First-principles data

YP5 [P21/m], temperature: 300, bands: hse06, carriers: holes, doping: 19 by r²SCAN's bands fitted to HSE06's (with spin-orbit coupling) → SOC-included HSE06 gap of the input bands 0.70 eV
CaO (calcium oxide) [#194], temperature: 300, bands: hse06, carriers: holes, doping: 19 by r²SCAN's bands fitted to HSE06's (with spin-orbit coupling) → SOC-included HSE06 gap of the input bands 5.17 eV
CuAlSeS [#24], temperature: 300, bands: hse06, carriers: holes, doping: 19 by r²SCAN's bands fitted to HSE06's (with spin-orbit coupling) → SOC-included HSE06 gap of the input bands 2.61 eV
SrAlSiH [#156] by r²SCAN's bands fitted to HSE06's (with spin-orbit coupling) → SOC-included HSE06 gap of the input bands 1.12 eV
CsLuCdTe3 [Cmcm], temperature: 300, bands: hse06, carriers: electrons, doping: 19 by r²SCAN's bands fitted to HSE06's (with spin-orbit coupling) → SOC-included HSE06 gap of the input bands 1.92 eV
ICl (iodine monochloride) [#14] by r²SCAN's bands fitted to HSE06's (with spin-orbit coupling) → SOC-included HSE06 gap of the input bands 2.58 eV
BeICl [#71], temperature: 300, bands: hse06, carriers: holes, doping: 19 by r²SCAN's bands fitted to HSE06's (with spin-orbit coupling) → SOC-included HSE06 gap of the input bands 5.22 eV
Sr₂CdN₂ [#139], temperature: 300, bands: hse06, carriers: holes, doping: 19 by r²SCAN's bands fitted to HSE06's (with spin-orbit coupling) → SOC-included HSE06 gap of the input bands 1.15 eV
NbHS₂ [#194], temperature: 300, bands: hse06, carriers: holes, doping: 19 by r²SCAN's bands fitted to HSE06's (with spin-orbit coupling) → SOC-included HSE06 gap of the input bands 2.29 eV
NaScS₂ [#166], temperature: 300, bands: hse06, carriers: holes, doping: 19 by r²SCAN's bands fitted to HSE06's (with spin-orbit coupling) → SOC-included HSE06 gap of the input bands 2.70 eV
KNbN2 [Pna21] by r²SCAN's bands fitted to HSE06's (with spin-orbit coupling) → SOC-included HSE06 gap of the input bands 2.93 eV
Rb₂CuTaS₄ [#70], temperature: 300, bands: hse06, carriers: holes, doping: 19 by r²SCAN's bands fitted to HSE06's (with spin-orbit coupling) → SOC-included HSE06 gap of the input bands 3.01 eV
SnGeP4 [Pnma], temperature: 300, bands: hse06, carriers: holes, doping: 19 by r²SCAN's bands fitted to HSE06's (with spin-orbit coupling) → SOC-included HSE06 gap of the input bands 1.65 eV